We ran r2SCAN+U on TaVO4 (#109) and found that its current spin polarization along the optimal direction is 0.0 %, its largest altermagnetic band splitting is 0.00 eV, its mean altermagnetic band splitting is 0.000 eV and its E(lowest non-altermagnetic order) − E(lowest altermagnetic order) is -33.2 meV per magnetic atom.
When OsO2F (#14) is calculated with r2SCAN+rVV10, the current spin polarization along the optimal direction is 0.0 %, the largest altermagnetic band splitting is 0.00 eV, the mean altermagnetic band splitting is 0.000 eV and the E(lowest non-altermagnetic order) − E(lowest altermagnetic order) is -1.4 meV per magnetic atom.
We ran r2SCAN+U+rVV10 on Mn2CrBrCl5 (#8) and found that its current spin polarization along the optimal direction is 0.0 %, its largest altermagnetic band splitting is 0.00 eV and its mean altermagnetic band splitting is 0.000 eV.
When rutile-type vanadium(II) fluoride is calculated with r2SCAN+U+rVV10, the current spin polarization along the optimal direction is 0.0 %, the largest altermagnetic band splitting is 0.00 eV, the mean altermagnetic band splitting is 0.000 eV and the E(lowest non-altermagnetic order) − E(lowest altermagnetic order) is -3.9 meV per magnetic atom.
We ran r2SCAN meta-GGA on wolframite-type MnReO4 and found that its current spin polarization along the optimal direction is 0.0 %, its largest altermagnetic band splitting is 0.00 eV and its mean altermagnetic band splitting is 0.000 eV.
We ran r2SCAN meta-GGA on Li2RuF6 (P42/mnm) and found that its current spin polarization along the optimal direction is 0.0 %, its largest altermagnetic band splitting is 0.00 eV, its mean altermagnetic band splitting is 0.000 eV and its E(lowest non-altermagnetic order) − E(lowest altermagnetic order) is -0.7 meV per magnetic atom.
We ran r2SCAN meta-GGA on Cs2TcF6 (#164) and found that its current spin polarization along the optimal direction is 0.0 %, its largest altermagnetic band splitting is 0.00 eV and its mean altermagnetic band splitting is 0.000 eV.
We ran r2SCAN+U on FeTiF7 (#74) and found that its current spin polarization along the optimal direction is 0.0 %, its largest altermagnetic band splitting is 0.00 eV, its mean altermagnetic band splitting is 0.000 eV and its E(lowest non-altermagnetic order) − E(lowest altermagnetic order) is -1.2 meV per magnetic atom.
We ran r2SCAN meta-GGA on HgMn(SCN)4 (#82) and found that its current spin polarization along the optimal direction is 0.0 %, its largest altermagnetic band splitting is 0.00 eV and its mean altermagnetic band splitting is 0.000 eV.
We ran r2SCAN+rVV10 on CrTcI7 (#84) and found that its current spin polarization along the optimal direction is 0.0 %, its largest altermagnetic band splitting is 0.00 eV, its mean altermagnetic band splitting is 0.000 eV and its E(lowest non-altermagnetic order) − E(lowest altermagnetic order) is -2.4 meV per magnetic atom.
When cubic cesium sodium iron chloride is calculated with r2SCAN+U+rVV10, the current spin polarization along the optimal direction is 0.0 %, the largest altermagnetic band splitting is 0.00 eV and the mean altermagnetic band splitting is 0.000 eV.
We ran r2SCAN+rVV10 on CrTiBr6 (#163) and found that its current spin polarization along the optimal direction is 0.0 %, its largest altermagnetic band splitting is 0.00 eV and its mean altermagnetic band splitting is 0.000 eV.
We ran r2SCAN+U on MnTiF6 (R-3) and found that its current spin polarization along the optimal direction is 0.0 %, its largest altermagnetic band splitting is 0.00 eV and its mean altermagnetic band splitting is 0.000 eV.
We ran r2SCAN+U on CsCr2F6 (#12) and found that its current spin polarization along the optimal direction is 0.0 %, its largest altermagnetic band splitting is 0.00 eV, its mean altermagnetic band splitting is 0.000 eV and its E(lowest non-altermagnetic order) − E(lowest altermagnetic order) is -8.2 meV per magnetic atom.
When CuFeO(AsO4) (#58) is calculated with r2SCAN meta-GGA, the current spin polarization along the optimal direction is 0.0 %, the largest altermagnetic band splitting is 0.00 eV, the mean altermagnetic band splitting is 0.000 eV and the E(lowest non-altermagnetic order) − E(lowest altermagnetic order) is -11.3 meV per magnetic atom.
We ran r2SCAN meta-GGA on Ca2CrRuO6 (#14) and found that its current spin polarization along the optimal direction is 0.0 %, its largest altermagnetic band splitting is 0.00 eV, its mean altermagnetic band splitting is 0.000 eV and its E(lowest non-altermagnetic order) − E(lowest altermagnetic order) is -24.9 meV per magnetic atom.
We ran r2SCAN+U on Fe2VO5 (#36) and found that its current spin polarization along the optimal direction is 0.0 %, its largest altermagnetic band splitting is 0.00 eV, its mean altermagnetic band splitting is 0.000 eV and its E(lowest non-altermagnetic order) − E(lowest altermagnetic order) is -54.4 meV per magnetic atom.
When FeCrReO6 (#113) is calculated with r2SCAN+rVV10, the current spin polarization along the optimal direction is 0.0 %, the largest altermagnetic band splitting is 0.00 eV, the mean altermagnetic band splitting is 0.000 eV and the E(lowest non-altermagnetic order) − E(lowest altermagnetic order) is -21.1 meV per magnetic atom.
We ran r2SCAN+U on MgMnO3 (#161) and found that its current spin polarization along the optimal direction is 0.0 %, its largest altermagnetic band splitting is 0.00 eV, its mean altermagnetic band splitting is 0.000 eV and its E(lowest non-altermagnetic order) − E(lowest altermagnetic order) is -32.7 meV per magnetic atom.
When 1T-VCl2 (P-3m1) is calculated with r2SCAN+rVV10, the current spin polarization along the optimal direction is 0.0 %, the largest altermagnetic band splitting is 0.00 eV and the mean altermagnetic band splitting is 0.000 eV.
When VOCl2 (Imm2) is calculated with r2SCAN meta-GGA, the current spin polarization along the optimal direction is 0.0 %, the largest altermagnetic band splitting is 0.00 eV and the mean altermagnetic band splitting is 0.000 eV.
When NaTcF5 (#15) is calculated with r2SCAN meta-GGA, the current spin polarization along the optimal direction is 0.0 %, the largest altermagnetic band splitting is 0.00 eV, the mean altermagnetic band splitting is 0.000 eV and the E(lowest non-altermagnetic order) − E(lowest altermagnetic order) is -0.2 meV per magnetic atom.
When titanium sesquioxide (#15) is calculated with r2SCAN+U, the current spin polarization along the optimal direction is 0.0 %, the largest altermagnetic band splitting is 0.00 eV, the mean altermagnetic band splitting is 0.000 eV and the E(lowest non-altermagnetic order) − E(lowest altermagnetic order) is -5.0 meV per magnetic atom.
When corundum-type cobaltic oxide is calculated with r2SCAN+U+rVV10, the current spin polarization along the optimal direction is 0.0 %, the largest altermagnetic band splitting is 0.00 eV and the mean altermagnetic band splitting is 0.000 eV.
We ran r2SCAN meta-GGA on Na3VCl6 (#14) and found that its current spin polarization along the optimal direction is 0.0 %, its largest altermagnetic band splitting is 0.00 eV, its mean altermagnetic band splitting is 0.000 eV and its E(lowest non-altermagnetic order) − E(lowest altermagnetic order) is -37.9 meV per magnetic atom.
We ran r2SCAN+U on GaCrO3 (#161) and found that its current spin polarization along the optimal direction is 0.0 %, its largest altermagnetic band splitting is 0.00 eV, its mean altermagnetic band splitting is 0.000 eV and its E(lowest non-altermagnetic order) − E(lowest altermagnetic order) is -23.4 meV per magnetic atom.
We ran r2SCAN meta-GGA on CuMnO(PO4) (#15) and found that its current spin polarization along the optimal direction is 0.0 %, its largest altermagnetic band splitting is 0.00 eV, its mean altermagnetic band splitting is 0.000 eV and its E(lowest non-altermagnetic order) − E(lowest altermagnetic order) is -0.9 meV per magnetic atom.
When GaCrReO6 (P42nm) is calculated with r2SCAN+rVV10, the current spin polarization along the optimal direction is 0.0 %, the largest altermagnetic band splitting is 0.00 eV, the mean altermagnetic band splitting is 0.000 eV and the E(lowest non-altermagnetic order) − E(lowest altermagnetic order) is -15.4 meV per magnetic atom.
We ran r2SCAN+U on CrCl2 (I41/amd) and found that its current spin polarization along the optimal direction is 0.0 %, its largest altermagnetic band splitting is 0.00 eV, its mean altermagnetic band splitting is 0.000 eV and its E(lowest non-altermagnetic order) − E(lowest altermagnetic order) is -0.1 meV per magnetic atom.
When La2MgRuO6 (#14) is calculated with r2SCAN meta-GGA, the current spin polarization along the optimal direction is 0.0 %, the largest altermagnetic band splitting is 0.00 eV, the mean altermagnetic band splitting is 0.000 eV and the E(lowest non-altermagnetic order) − E(lowest altermagnetic order) is -8.4 meV per magnetic atom.
We ran r2SCAN meta-GGA on CsCuMnF6 (C2/c) and found that its current spin polarization along the optimal direction is 0.0 %, its largest altermagnetic band splitting is 0.00 eV and its mean altermagnetic band splitting is 0.000 eV.
When NiAs-type chromium(II) selenide is calculated with r2SCAN meta-GGA, the current spin polarization along the optimal direction is 0.0 %, the largest altermagnetic band splitting is 0.00 eV, the mean altermagnetic band splitting is 0.000 eV and the E(lowest non-altermagnetic order) − E(lowest altermagnetic order) is -217.8 meV per magnetic atom.